r2SCAN+rVV10 gives Cs4Hg3ZnGa4Te12 (space group C2/c) a density of 5.59 g/cm³, an energy relative to the most stable decomposition products of 3 meV atom⁻¹ and an E_coh of 2.71 eV atom⁻¹.